β-Si<sub>3</sub>N<sub>4</sub> (0001) with surface densities of 6.0 nm⁻² for NH<sub>2</sub> and 6.0 nm⁻² for NH, surface N atom (bonded to 2 H and 2 Si; donating 2 H bonds to N; 1.4 Å below the adsorbate-free surface's top heavy atom) beside the adsorbed product of the step N-H* + WF6 → N-WF5* + HF, θ = 0.67 nm⁻² by r²SCAN+rVV10 (remark: the product may have lower forms) → interatomic distance between bonded N and H atoms 1.05 angstrom, N-Si bond length (min) 1.81 angstrom, longest N–Si bond 1.83 angstrom, shortest H···N distance as hydrogen-bond donor 1.79 angstrom